Within HSE06 ΔSCF on r2SCAN+rVV10 geometries, a surface Zr atom (bonded to 6 O, and to Cl of the adsorbate; 1.2 Å below the adsorbate-free surface's top heavy atom) beside intact adsorbed TaCl5 on hydroxyl-covered monoclinic ZrO₂(-111) with a bridging OH density of 4.5 × 10¹⁴ cm⁻² (0.75 nm⁻² coverage) (remark: its lab check passed, but had no case like this; a bond of the surface opens; less sure for a transition metal in a compound) is found to have a core-level Zr 3d5/2 binding-energy shift (relative to the substrate's own line) of 0.55 eV.